LDA on r2SCAN+rVV10 geometries predicts that a polar o-phase (Pca21) ZrO2 (100) film with 2 layers of metal ions and vacuum on both sides (polarization axis c, lattice free to relax in plane, areas based on the as-cleaved geometry, adsorbate-free) (remark: not checked against measurements; the film left that phase as it relaxed, and what it became depends on the search) has a surface excess energy per unit area relative to the parent crystal, averaged over both sides of 0.984 J m⁻², a relative energy with the bulk monoclinic (P21/c) phase set to zero of 830.3 meV per cation and a magnitude of the vacuum potential step across the slab of 0.00 eV.
a collision-limit estimate on ωB97M-V//PBE0-D3(BJ) predicts that the gas-phase reaction TaCl4(OMe) → TaCl3(OMe) + Cl (remark: not checked against measurements) has a log₁₀ of the upper-bound high-pressure-limit rate coefficient in s⁻¹ at 200 °C of -23.4, a log₁₀ of the upper-bound high-pressure-limit rate coefficient in s⁻¹ at 300 °C of -16.3 and a log₁₀ of the upper-bound high-pressure-limit rate coefficient in s⁻¹ at 400 °C of -11.3.